{"formula": "TlTcH2Cl8", "sg": "C2/m", "xc": "r2SCAN+rVV10", "largest spin moment within a sphere [μB]": 1.78}
{"formula": "Cs2V4O9", "sg": "I-42d", "xc": "r2SCAN+U", "largest spin moment within a sphere [μB]": 0.68}